r2SCAN ΔSCF on r2SCAN+rVV10 geometries run on clean m-HfO2(-111), surface Hf atom (bonded to 5 O, and to F of the adsorbate; 1.2 Å below the adsorbate-free surface's top heavy atom) beside reacted WF6 (split into F5W (on Hf and O) and F (on Hf)), θ = 0.76 nm⁻² (remark: its lab check passed, but had no case like this; its calibration, in a metal, may not carry over; other products may be lower; less sure for a transition metal in a compound) finished: binding energy E_b of the hafnium 4f7/2 level with respect to the vacuum level of the surface without adsorbates (calibrated to one measured line) = 21.99 eV